When the band of the antisymmetric Hf-O stretch of O bonded to C and Hf (mixed with the O-C stretch of CH3 bonded to O; one mode per cell) at the reacting site before the step O-H* + O-Hf(OMe)3* → (O)2Hf(OMe)2* + MeOH (earlier: Hf(OMe)4 monomer binds at O-H and loses OMe as MeOH) on a-SiO2 (4.1 OH/nm²) (1.5 nm² cell) is calculated with r²SCAN+rVV10 (remark: not checked against measurements; one small patch, and a learned potential made the glass; less sure, as it couples to atoms that were held), the IR intensity per cell with the field normal to the surface is 17 km/mol.